First-principles data

## Cs4Rb2SbBi in P-6m2, Ba substituting for Cs (next to 1 Bi, 4 Cs, 3 Rb and 3 Sb), 1 in 16
HSE06 hybrid DFT results
calculated maximum bandgap in the neighbourhood of the Fermi energy: 0.289 eV
calculated highest occupied to lowest unoccupied eigenvalue gap: 0.000 eV

## ReI3 in P21/m, no. 11, Cl(I) (site 3 of 6), 1 in 18
HSE06 hybrid DFT results
calculated maximum bandgap in the neighbourhood of the Fermi energy: 1.339 eV
calculated highest occupied to lowest unoccupied eigenvalue gap: 1.339 eV

## In8S11Br, nanosheet
HSE06 hybrid DFT results
calculated maximum bandgap in the neighbourhood of the Fermi energy: 2.623 eV
calculated highest occupied to lowest unoccupied eigenvalue gap: 0.000 eV

## ZrV2O7 in Pa-3, Ir substituting for V, 1 in 8
r2SCAN meta-GGA results
calculated maximum bandgap in the neighbourhood of the Fermi energy: 0.995 eV
calculated highest occupied to lowest unoccupied eigenvalue gap: 0.836 eV
expt.: undoped ZrV2O7 (Pa-3): optical gap 2.05 eV (ceramic, 298 K, UV-vis absorption)

## antiperovskite Rb3AuO, Ag(Au), 1 in 7
HISS+SOC results
calculated maximum bandgap in the neighbourhood of the Fermi energy: 1.393 eV
calculated highest occupied to lowest unoccupied eigenvalue gap: 1.393 eV

## Ag2HgSiS2Se2 in C2, no. 5
HISS results
calculated maximum bandgap in the neighbourhood of the Fermi energy: 1.723 eV
calculated highest occupied to lowest unoccupied eigenvalue gap: 1.723 eV

## hexagonal perovskite BaNiO3, Br(O), 8.33% Br
DD-r²SCANH results
calculated maximum bandgap in the neighbourhood of the Fermi energy: 2.698 eV
calculated highest occupied to lowest unoccupied eigenvalue gap: 2.698 eV
total spin magnetic moment of the cell: 1 μ_B
maximum local spin moment: 0.960 μ_B

## CaTiGe2O7 in C2, no. 5, P(O) (site 2 of 4), 1 in 21
DD-r²SCANH results
calculated maximum bandgap in the neighbourhood of the Fermi energy: 3.265 eV
calculated highest occupied to lowest unoccupied eigenvalue gap: 3.265 eV
total spin magnetic moment of the cell: 1 μ_B
maximum local spin moment: 0.403 μ_B